Simulation summary

We ran RPBE//r²SCAN+rVV10 on the reaction Ga* + F* + HCl(g) → GaCl* + HF(g) at the added Ga atom (originally bonded to 6 F) on GaF3(01-12) with one added GaF3 unit (2.01 nm² cell) (remark: not checked against measurements) and found that its reaction energy of the ligand's uptake is -0.33 eV.
When the reaction Hf(NH3)* + NH3(g) → Hf(NH3)2* at a top Hf atom (originally bonded to 4 O and 3 Cl) on chlorinated (-111)-oriented slab of monoclinic HfO2 with 9.2 × 10¹⁴ chlorine atoms per cm² (surface unit cell of 1.31 nm²) is calculated with RPBE//r²SCAN+rVV10 (remark: not checked against measurements; includes the strain of a crowded layer; may include a rearrangement of the surface), the reaction energy of the ligand's uptake is -0.33 eV.
We ran ωB97M-V//r²SCAN+rVV10 on the reaction Ga* + F* + HCl(g) → GaCl* + HF(g) at a top Ga atom (originally bonded to 3 N and 3 F) on GaN(0001), with three F for every four top Ga atoms (surface unit cell of 1.40 nm²) (remark: not checked against measurements; the polar slab has an unscreened field) and found that its reaction energy of the ligand's uptake is -0.47 eV.
We ran RPBE//r²SCAN+rVV10 on the reaction AlH* + F* + SiH4(g) → AlH2* + SiH3F(g) at a top Al atom (originally bonded to 5 F) on AlF3 in the amorphous phase (surface unit cell of 1.39 nm²) (remark: not checked against measurements; a state may be metastable; one site of one small amorphous model) and found that its reaction energy of the ligand's uptake is 0.82 eV.
When the reaction Ru(CO)4* + CO(g) → Ru(CO)5* at the added Ru atom (originally bonded to 3 Ru) on Ru(0001) + adatom (surface unit cell of 1.57 nm²) is calculated with rev-vdW-DF2//r²SCAN+rVV10 (remark: not checked against measurements; a state may be metastable; its electronic state is in doubt), the reaction energy of the ligand's uptake is -0.95 eV.
We ran HSE06-D3(BJ)//r²SCAN+rVV10 on the reaction Al(acac)2* + Hacac(g) → Al(acac)3* + H* (on O) at a top Al atom (originally bonded to 3 O) on clean a-Al2O3 (surface unit cell of 1.11 nm²) (remark: not checked against measurements; a state may be metastable; crowded by its periodic images; one patch of a glass that a learned potential made) and found that its reaction energy of the ligand's uptake is -1.12 eV.
When the reaction HfBr3* + F* + SiBr4(g) → HfBr4* + SiFBr3(g) at a top Hf atom (originally bonded to 6 F) on HfF4 in the amorphous phase (surface unit cell of 1.39 nm²) is calculated with RPBE//r²SCAN+rVV10 (remark: not checked against measurements; a state may be metastable; one site of one small amorphous model), the reaction energy of the ligand's uptake is 0.50 eV.
We ran RPBE//r²SCAN+rVV10 on the reaction HfBr3* + F* + HBr(g) → HfBr4* + HF(g) at a top Hf atom (originally bonded to 6 F) on (100) facet of HfF4 (surface unit cell of 1.52 nm²) (remark: not checked against measurements; a state may be metastable) and found that its reaction energy of the ligand's uptake is 0.01 eV.
We ran HSE06-D3(BJ)//r²SCAN+rVV10 on the reaction GaI* + F* + SiI4(g) → GaI2* + SiFI3(g) at a top Ga atom (originally bonded to 3 F and 2 O) on fluorine-passivated β-Ga2O3(010) with 11.6 fluorine atoms per nm² (surface unit cell of 1.37 nm²) (remark: not checked against measurements; a state may be metastable; the surface is metastable, as it has a lower form) and found that its reaction energy of the ligand's uptake is -0.31 eV.
We ran HSE06-D3(BJ)//r²SCAN+rVV10 on the reaction Zr* + F* + SiCl4(g) → ZrCl* + SiFCl3(g) at a top Zr atom (originally bonded to 6 F) on β-phase ZrF4(-111) (surface unit cell of 1.80 nm²) (remark: not checked against measurements) and found that its reaction energy of the ligand's uptake is -0.24 eV.
We ran ωB97M-V//r²SCAN+rVV10 on the reaction Sn* + F* + SiH4(g) → SnH* + SiH3F(g) at a top Sn atom (originally bonded to 6 F) on SnF4(001) (1.65 nm² cell) (remark: not checked against measurements; a state may be metastable) and found that its reaction energy of the ligand's uptake is -1.08 eV.
When the reaction Sr* + pyridine(g) → Sr(py)* (py = pyridine) at a top Sr atom (originally bonded to 7 F) on (111) facet of SrF2 (surface unit cell of 1.29 nm²) is calculated with RPBE//r²SCAN+rVV10 (remark: not checked against measurements), the reaction energy of the ligand's uptake is -0.15 eV.
We ran HSE06-D3(BJ)//r²SCAN+rVV10 on the reaction La(OCH3)2* + CH3OH(g) → La(OCH3)3* + H* (on O) at a top La atom (originally bonded to 6 O) on clean hexagonal La2O3(0001) surface (surface unit cell of 1.20 nm²) (remark: not checked against measurements) and found that its reaction energy of the ligand's uptake is -1.62 eV.
When the reaction Zr(CH3)2* + F* + CH4(g) → Zr(CH3)3* + HF(g) at a top Zr atom (originally bonded to already come out onto the surface, 6.4 Å from its site, and has 6 F) on ZrO2(-111) (monoclinic, fluorinated surface, 18.0 F/nm²) (after surface restructuring, in a cell of 1.33 nm²) is calculated with HSE06-D3(BJ)//r²SCAN+rVV10 (remark: not checked against measurements; includes a rearrangement of the surface; the surface has many rebuilt forms, and lower ones may exist; the surface is metastable, as it has a lower form), the reaction energy of the ligand's uptake is 2.50 eV.
When the reaction NiH* + Cl* + H2(g) → NiH2* + HCl(g) at a top Ni atom (originally bonded to 5 Cl) on NiCl2(10-14) (1.44 nm² cell) is calculated with rev-vdW-DF2//r²SCAN+rVV10 (remark: not checked against measurements; a state may be metastable; includes a rearrangement of the surface; its electronic state is in doubt), the reaction energy of the ligand's uptake is 0.45 eV.
When the reaction Ti* + F* + Al(CH3)3(g) → Ti(CH3)* + AlF(CH3)2(g) at a top Ti atom (originally bonded to 4 O and 2 F) on fluorinated anatase TiO2(101), with 10.3 F per nm² (1.16 nm² cell) is calculated with r²SCAN+rVV10 (remark: not checked against measurements; a state may be metastable), the reaction energy of the ligand's uptake is -0.16 eV.
We ran HSE06-D3(BJ)//r²SCAN+rVV10 on the reaction Cu* + CH3OH(g) → Cu(OCH3)* + H* (on O) at a top Cu atom (originally bonded to 1 O) on Cu2O (111) surface, no adsorbates (surface unit cell of 1.24 nm²) (remark: not checked against measurements; its electronic state is in doubt) and found that its reaction energy of the ligand's uptake is 0.40 eV.
We ran RPBE//r²SCAN+rVV10 on the reaction Y* + F* + HCOOH(g) → Y(HCOO)* + HF(g) at a top Y atom (originally bonded to 8 F) on (010) facet of YF3 (surface unit cell of 1.66 nm²) (remark: not checked against measurements) and found that its reaction energy of the ligand's uptake is 0.40 eV.
When the reaction Al* + F* + SiCl4(g) → AlCl* + SiFCl3(g) at a top Al atom (originally bonded to 3 N and 3 F) on AlN(0001), with three F for every four top Al atoms (surface unit cell of 1.33 nm²) is calculated with RPBE//r²SCAN+rVV10 (remark: not checked against measurements; the polar slab has an unscreened field), the reaction energy of the ligand's uptake is -0.34 eV.
When the reaction Sn* + Hacnac(g) → Sn(acnac)* + H* (on O) (acnac = 4-iminopent-2-en-2-olate) at a top Sn atom (originally bonded to 5 O) on bare (110) surface of rutile SnO2 (surface unit cell of 1.29 nm²) is calculated with RPBE//r²SCAN+rVV10 (remark: not checked against measurements; sensitive to the slab's thickness), the reaction energy of the ligand's uptake is -0.99 eV.
We ran r²SCAN+rVV10 on the reaction La* + F* + Si(CH3)3(OCH3)(g) → La(OCH3)* + SiF(CH3)3(g) at a top La atom (originally bonded to 9 F) on LaF3(0001) (1.33 nm² cell) (remark: not checked against measurements) and found that its reaction energy of the ligand's uptake is 0.01 eV.
We ran RPBE//r²SCAN+rVV10 on the reaction Zn(Me2amd)* + H(Me2amd)(g) → Zn(Me2amd)2* + H* (on O) (Me2amd = N,N'-dimethylacetamidinate) at a top Zn atom (originally bonded to 3 O) on bare wurtzite ZnO(10-10) (1.34 nm² cell) (remark: not checked against measurements; a state may be metastable; crowded by its periodic images) and found that its reaction energy of the ligand's uptake is -0.45 eV.
We ran HSE06-D3(BJ)//r²SCAN+rVV10 on the reaction Zn* + F* + Al(CH3)3(g) → Zn(CH3)* + AlF(CH3)2(g) at a top Zn atom (originally bonded to 5 F) on (110) facet of ZnF2 (surface unit cell of 1.65 nm²) (remark: not checked against measurements) and found that its reaction energy of the ligand's uptake is -0.12 eV.
When the reaction Si* + F* + SiH4(g) → SiH* + SiH3F(g) at a top Si atom (originally bonded to 3 O and 1 F) on amorphous SiO2 with 4.1 F per nm² (1.45 nm² cell) is calculated with r²SCAN+rVV10 (remark: not checked against measurements; one patch of a glass that a learned potential made), the reaction energy of the ligand's uptake is 0.30 eV.